Computed values

We ran r²SCAN shifted to the HSE06 gap on monazite-type NdAsO<sub>4</sub> and found that its static refractive index n(0) is 1.85, its optical dielectric constant is 3.42, its real part of the complex refractive index at 589 nm is 1.87, its optical birefringence (λ → ∞) is 0.061, its birefringence (λ = 589 nm) is 0.064 and its Abbe number is 53.
When YAu2Ge2 in I4/mmm is calculated with r²SCAN, the interband contribution to ε<sub>2</sub> at 3 eV is 15 and the interband contribution to ε<sub>2</sub> at 5 eV is 7.3.
We ran r²SCAN on CaPtP in I4<sub>1</sub>md, No. 109 and found that its average QTAIM charge of Ca is 1.46 e, its average QTAIM charge of Pt is -0.90 e and its average QTAIM charge of P is -0.55 e.
When Rh<sub>9</sub>Ir<sub>2</sub>Cu in P4/mmm, No. 123 is calculated with r²SCAN, the volume is 13.7 Å³/atom.
We ran r²SCAN+rVV10 on BaAuUTe3 in Cmcm and found that its formation energy is -1.20 eV/atom.
We ran r²SCAN on L21 Co<sub>2</sub>MnGa and found that its interband contribution to ε<sub>2</sub> at 0.5 eV is 64, its interband contribution to ε<sub>2</sub> at 0.75 eV is 26, its interband contribution to ε<sub>2</sub> at 1 eV is 21, its interband contribution to ε<sub>2</sub> at 1.25 eV is 23, its interband contribution to ε<sub>2</sub> at 1.5 eV is 18 and its interband contribution to ε<sub>2</sub> at 2 eV is 17.
We ran HSE on AgCu<sub>2</sub>NbSe<sub>4</sub> in P-42m, No. 111 and found that its calculated min. direct gap is 2.68 eV and its calculated energy gap including spin-orbit interaction is 1.99 eV.
When BaCuZnGa in R3m, No. 160 is calculated with r²SCAN, the interband contribution to ε<sub>2</sub> at 0.5 eV is 41, the interband contribution to ε<sub>2</sub> at 0.75 eV is 27, the interband contribution to ε<sub>2</sub> at 1 eV is 39, the interband contribution to ε<sub>2</sub> at 1.25 eV is 22, the interband contribution to ε<sub>2</sub> at 1.5 eV is 17 and the interband contribution to ε<sub>2</sub> at 2 eV is 13.
When Ga<sub>5</sub>Ge in Cmmm, No. 65 is calculated with r²SCAN, the density of states at the Fermi level is 0.36 per eV per atom.
We ran r²SCAN on AcHfIrO<sub>6</sub> in P312, No. 149 and found that its size of the spin moment per iridium atom with spin-orbit interaction included is 0.76 μB.
When C<sub>7</sub>H<sub>4</sub>Cu<sub>2</sub>N<sub>6</sub> in P2<sub>1</sub>2<sub>1</sub>2<sub>1</sub>, No. 19 is calculated with r²SCAN+SOC, the bandgap (r2SCAN, SOC included) is 1.76 eV.
We ran r²SCAN on Gd<sub>2</sub>Mo<sub>3</sub>O<sub>12</sub> in Pba2, No. 32 and found that its average QTAIM charge of Gd is 2.30 e, its average QTAIM charge of Mo is 2.75 e and its average QTAIM charge of O is -1.07 e.
When La<sub>3</sub>Pd<sub>2</sub>Cu<sub>4</sub> in C2/m, No. 12 is calculated with r²SCAN, the colour parameter L* is 73, the CIELAB red-green coordinate a* is -2, the CIELAB b* is -4 and the colour coordinate C* (CIELAB) is 5.
We ran r²SCAN on CaCu5-type ThCo<sub>5</sub> and found that its D<sub>calc</sub> is 10.3 g cm⁻³.
We ran r²SCAN on LaMg<sub>6</sub>Ag<sub>2</sub> in P4/mmm, No. 123 and found that its La 5d partial density of states at the Fermi level per eV per La atom is 1.38, its La 4f partial density of states at the Fermi level per eV per La atom is 0.11 and its Ag 4d partial density of states at the Fermi level per eV per Ag atom is 0.048.
When NiRh<sub>5</sub>Al<sub>4</sub> in P4/mmm, No. 123 is calculated with r²SCAN, the spontaneous magnetization is 0.16 T and the Fermi-level spin polarization is -48 %.
When CoPdAl<sub>2</sub> in P4/mmm, No. 123 is calculated with r²SCAN, the nearest-neighbour Co–Al distance is 2.57 Å and the nearest-neighbour Pd–Al distance is 2.57 Å.
We ran r²SCAN on Ir<sub>2</sub>Cu<sub>3</sub> in R-3m, No. 166 and found that its calculated energy gap including spin-orbit interaction is 0.00 eV.
We ran r²SCAN on Tl<sub>3</sub>PbZn<sub>2</sub>F<sub>9</sub> in P-3m1, No. 164 and found that its mean Bader atomic volume of thallium is 27.3 Å3, its mean Bader atomic volume of lead is 20.6 Å3, its mean Bader atomic volume of zinc is 8.5 Å3 and its mean Bader atomic volume of fluorine is 13.9 Å3.
When Ag3Au7Sn2 in P2/m is calculated with r²SCAN, the reflectance at 450 nm is 65 %, the reflectance at 550 nm is 78 %, the reflectance at 633 nm is 82 % and the reflectance at 650 nm is 83 %.
When C<sub>16</sub>H<sub>8</sub>BrClF<sub>3</sub>NO in P-1, No. 2 is calculated with HSE, the calculated bandgap is 3.07 eV.
When ScPt<sub>2</sub>Ga in Cmcm, No. 63 is calculated with r²SCAN, the abs(C<sub>Q</sub>) for Ga is 17.2 MHz and the highest-frequency Ga NQR line is 8.93 MHz.
When NbV<sub>2</sub>Ru<sub>3</sub> in P4/mmm, No. 123 is calculated with r²SCAN, the Nb 4d partial density of states at the Fermi level per eV per Nb atom is 0.52, the V 3d partial density of states at the Fermi level per eV per V atom is 1.02 and the Ru 4d partial density of states at the Fermi level per eV per Ru atom is 0.44.
We ran r²SCAN+rVV10 shifted to the HSE06 gap on C<sub>9</sub>H<sub>14</sub>N<sub>2</sub>O<sub>2</sub>S in P-1, No. 2 and found that its E<sub>onset</sub> (direct absorption, α = 1/μm) is 3.67 eV, its calculated optical absorption onset relative to E<sub>g</sub> is 0.09 eV, its E<sub>onset</sub> (direct absorption, α = 10/μm) is 3.68 eV, its direct contribution to the absorption coefficient at 589 nm is 0.00 per μm and its maximum theoretical PV efficiency for a 0.5-micrometer-thick absorber (direct absorption only) is 0.6 %.